compound; case; theory; remark; result
gas-phase dissociative electron attachment e⁻ + 1-C4F8 → CF2CFCF2 + CF3⁻; parent molecule: octafluoro-1-butene; r2SCAN-D4//ωB97X-D3(BJ); not checked against measurements; thermochemical threshold energy at 0 K 1.76 eV
Si(100)-(2×1):F with F–Si–Si–F dimers; "B atom (in BCl2; bonded to 2 Cl, and to F of the surface) of reacted BCl3 (split into BCl2F (with F from the slab, with no bond to the surface) and Cl (on Si)), coverage 0.85 per nm²"; HSE06 ΔSCF on r2SCAN+rVV10 geometries; "its lab check passed, but had no case like this; other products may be lower; less sure, as electrons probably drifted into a level that the hole pulls down"; core-level B 1s binding energy (from the vacuum level of the adsorbate-free surface, calibrated to one measured line) 199.93 eV
adsorbed CHCHCCH on the Si-terminated (011) facet of IrSi (axes chosen so that b < a < c); -; rev-vdW-DF2; -; "net Bader charge on the adsorbate -1.51 e; work function change on adsorption (one adsorbate per 1.57 nm²) -0.20 eV; highest harmonic wavenumber of the adsorbate 3064 cm-1"
polar orthorhombic (Pca21) Hf0.5Zr0.5O2 with Ca on 3.12% of the cation sites and compensating vacancies on 1.56% of the O sites; (111) film at +2% biaxial strain, one quasi-random Zr16Hf15CaO63 cell, uniform polarization reversal through the tetragonal structure; DFT (r2SCAN); "the same calculation in r2SCAN+rVV10 missed its lab check; the tetragonal structure is no minimum here, so the path may pass by others; real films switch at far lower fields"; "intrinsic coercive field from the path's steepest slope (forward) 7.8 MV/cm; intrinsic coercive field from the path's steepest slope (backward) 4.3 MV/cm"